DFT results

| compound | system | functional | remark | result |
|---|---|---|---|---|
| bare amorphous HfO2 surface | reaction Ru(dmbd)(CO)3 → Ru(dmbd)(CO)2* + CO (Ru(dmbd)(CO)3 = tricarbonyl(2,3-dimethylbutadiene)ruthenium), 1.19 nm² cell | optB88-vdW//r²SCAN+rVV10 | r2SCAN+rVV10 missed its lab check on barriers; a lower path may exist; one patch of a glass that a learned potential made | activation energy from the adsorbed state 1.25 eV; transition-state level, with the zero of energy at the separated reactants -0.05 eV |
| amorphous SiO2 with 4.1 OH per nm² | reaction Mo(CO)6 → Mo(CO)5* + CO at a full inhibitor layer of (dimethylamino)dimethyl(octyl)silane (bound by SiMe2(nOct)(NMe2) + H* → SiC10H23* + C2H7N; 2.8 per nm²), less one molecule per cell,, 1.45 nm² cell, gas at 10 Pa | transition-state theory on rev-vdW-DF2//r²SCAN+rVV10 | not checked against measurements; one patch of a glass that a learned potential made; the reference layer relaxed to a lower form; the slab has a lower form; with estimated vibrations | log10 of the site-normalised net rate (s⁻¹) at 150 °C, parallel reactions not considered -14.9; log10 of the site-normalised net rate (s⁻¹) at 250 °C, parallel reactions not considered -12.2; log10 of the site-normalised net rate (s⁻¹) at 350 °C, parallel reactions not considered -10.3 |
| bare W(110) | reaction MoO2(acac)2 → C10H13MoO6* + H* (by C-H scission; MoO2(acac)2 = bis(acetylacetonato)dioxomolybdenum) at a full inhibitor layer of acetic acid (bound by AcOH → C2H3O2* + ½ H2; 7.4 per nm²), less one molecule per cell,, 1.48 nm² cell | rev-vdW-DF2//r²SCAN+rVV10 | not checked against measurements | transition-state level, with the zero of energy at the separated reactants 1.12 eV; activation energy from the adsorbed state 1.75 eV; increase in TS energy caused by the inhibitor, relative to the uninhibited surface, each at its best site 6.54 eV |
| bare TiN(100) slab | hydridodimethylaluminium adsorbed on a full inhibitor layer of butanethiol (bound by BuSH → C4H9S* + ½ H2; 5.6 per nm²), 1.78 nm² cell, gas at 10 Pa | transition-state theory on r²SCAN+rVV10 | not checked against measurements; its electronic state is in doubt; the reference layer relaxed to a lower form; with estimated vibrations | log10 of the equilibrium fractional coverage of the molecular (non-dissociated) precursor state at 250 °C, ignoring its reactions -8.8 |